crystal, system, method, remark, result
wurtzite-type GaN with zinc substituted on 16.7% and silicon on 16.7% of the cation sites, "zero stress, one Ga32Zn8Si8N48 special quasirandom structure (SQS), single-domain", HSE, the same calculation in r2SCAN+rVV10 missed its lab check, "piezoelectric strain constant d33 2.5 pm/V; piezoelectric strain constant d31 -1.3 pm/V; piezoelectric strain constant d15 -2.8 pm/V; thin-film piezoelectric coefficient d33,f along c, substrate-clamped 1.80 pm/V"
"BeO (wurtzite), Mg content 16.7% of cation sites", "zero stress, one Be40Mg8O48 special quasirandom structure (SQS), single-domain", LDA, not checked against measurements, "piezoelectric strain constant d33 4.5 pm/V; piezoelectric strain constant d31 -2.0 pm/V; piezoelectric strain constant d15 -1.9 pm/V; thin-film piezoelectric coefficient d33,f along c, substrate-clamped 3.17 pm/V"
polar orthorhombic (Pca21) Hf0.5Zr0.5O2 with Zn on 6.25% of the cation sites and compensating vacancies on 3.12% of the O sites, "σ = 0, Hf15Zr15Zn2O62 SQS (one configuration), monodomain, direction 1 = longest axis, direction 3 = +P defined from the fluorite structure", LDA, not checked against measurements, "piezoelectric strain constant d33 -1.8 pm/V; piezoelectric strain constant d31 0.7 pm/V; piezoelectric strain constant d32 -2.6 pm/V; piezoelectric strain constant d15 1.7 pm/V; piezoelectric strain constant d24 12.2 pm/V; thin-film piezoelectric coefficient d33,f along c, substrate-clamped -2.53 pm/V"
"GaN (wurtzite), Sc content 33.3% of cation sites", "zero stress, one Ga32Sc16N48 special quasirandom structure (SQS), single-domain", LDA, the same calculation in r2SCAN+rVV10 missed its lab check, "piezoelectric strain constant d33 14.1 pm/V; piezoelectric strain constant d31 -5.6 pm/V; piezoelectric strain constant d15 -3.6 pm/V; thin-film piezoelectric coefficient d33,f along c, substrate-clamped 7.87 pm/V"
wurtzite GaN with Zn on 16.7% of the cation sites and Hf on 16.7% of the cation sites, "stress-free, one quasi-random Ga32Zn8Hf8N48 cell, single domain", HSE, the same calculation in r2SCAN+rVV10 missed its lab check, "piezoelectric strain constant d33 8.4 pm/V; piezoelectric strain constant d31 -3.3 pm/V; piezoelectric strain constant d15 -3.1 pm/V; thin-film piezoelectric coefficient d33,f along c, substrate-clamped 5.69 pm/V"
wurtzite GaN with La on 33.3% of the cation sites, "stress-free, one quasi-random Ga32La16N48 cell, single domain", r²SCAN, the same calculation in r2SCAN+rVV10 missed its lab check, "piezoelectric strain constant d33 11.8 pm/V; piezoelectric strain constant d31 -7.7 pm/V; piezoelectric strain constant d15 -18.9 pm/V; thin-film piezoelectric coefficient d33,f along c, substrate-clamped 4.57 pm/V"
wurtzite-phase Al0.75Sc0.25N in which phosphorus occupies 4.17% of the anion positions, "zero stress, one Al36Sc12P2N46 special quasirandom structure (SQS), single-domain", r²SCAN, the same calculation in r2SCAN+rVV10 missed its lab check, "piezoelectric strain constant d33 11.1 pm/V; piezoelectric strain constant d31 -4.1 pm/V; piezoelectric strain constant d15 -2.3 pm/V; thin-film piezoelectric coefficient d33,f along c, substrate-clamped 7.45 pm/V"
cation-codoped polar orthorhombic HfO2 containing Ba (6.25% of cation sites) and Mo (6.25% of cation sites), "σ = 0, Hf28Ba2Mo2O64 SQS (one configuration), monodomain, direction 1 = longest axis, direction 3 = +P defined from the fluorite structure", LDA, "not checked against measurements; uncertain, as one strain is very soft", piezoelectric strain constant d33 -4.2 pm/V; piezoelectric strain constant d31 -4.9 pm/V; piezoelectric strain constant d32 -0.2 pm/V; piezoelectric strain constant d15 -2.2 pm/V; piezoelectric strain constant d24 10.7 pm/V